Calculated properties

Pt3Ge (space group Imma)
functional: RPA@r2SCAN
ΔE_f: -0.33 eV per atom